DD-RSH-CAM run on TiNb3O6 (space group R-3, No. 148), Cl-for-O substitution, Wyckoff position 18f (0.08, 0.24, 0.17) (remark: further charges may be stable) finished: (1+/0) defect level above the top of the valence band = 0.99 eV, (1+/0) defect level below the bottom of the conduction band = 0.52 eV
r²SCAN run on Sr4Mg (space group I4/m, No. 87) finished: magnetization M = 0.00 μB per atom
r²SCAN run on Nb2Co3Ir3 (space group P-6m2, No. 187) finished: Ir-site V_zz = 9.71 ×10²¹ V/m², iridium electric field gradient (EFG) asymmetry parameter = 0.02
r2SCAN with HSE06 band edges run on TiSn9O20 (space group C2/m), Ti vacancy finished: (3+/1+) defect level above the top of the valence band = 0.98 eV, (3+/1+) defect level below the bottom of the conduction band = 2.29 eV